1. CrThS3 (Pnma): DFT-r2SCAN mass per unit volume 6.07 g/cm3, decomposition energy (negative if stable) -8 meV atom⁻¹, cohesive energy per atom 5.41 eV/atom
2. SnSi5 (P-3m1): DFT-r2SCAN volume per atom 21.5 Å³ per atom
3. CaIr2O5 (Pnnm), compare: mixture: LDA against the same mixture relaxed again LDA energy relative to the mixture of competing phases 36 meV atom⁻¹
4. Fe2AlVO6 (P1): r2SCAN+U (remark: the magnetic order is undecided) magnetic moment per atom 0.00 μ_B/atom
5. CoTeO4 (P21/c): r2SCAN+U mass per unit volume 6.18 g/cm3, decomposition energy (negative if stable) -74 meV atom⁻¹
6. Ga2WN4 (P3m1): DFT-r2SCAN formation energy per atom -0.40 eV/atom
7. LaRuSiO5 (R-3m): DFT-r2SCAN formation energy per atom -2.45 eV/atom
8. ScS2 (P2/c): PET-MAD, harmonic, on a structure that the potential relaxed and DFT didn't minimum optical mode frequency at Γ from a machine-learning force field (MLFF, imaginary modes negative) 15 cm⁻¹, maximum phonon frequency at Γ from a machine-learned interatomic potential (no NAC) 471 cm⁻¹, minimum phonon frequency over cell-doubling q-points with a machine-learned interatomic potential (negative values denote imaginary frequencies) 6 cm⁻¹, most negative phonon frequency (MLIP, 0 if no imaginary modes) 0 cm⁻¹, upper limit of the phonon spectrum predicted by an ML potential 473 cm⁻¹, average phonon frequency from a machine-learning interatomic potential 221 cm⁻¹
9. Co2Pd3Zn4 (P4/nmm): r2SCAN+DMFT at 600 K with a fixed double counting DMFT magnetic-ion character of the band-edge states (lesser of the two edge values, 0 if there is no gap or a broad band defines it) 0.00 %
10. Ca2CoPd2Si (C2/m): DFT-PBEsol modulus of elasticity in shear 49 GPa, Young's modulus E 127 GPa
11. BaSn2As2 (R-3m): r2SCAN+rVV10 formation energy per atom -0.66 eV/atom
12. MgAl2(AsO4)2(OH)2·8H2O (P-1): DFT-r2SCAN formation energy per atom -1.50 eV/atom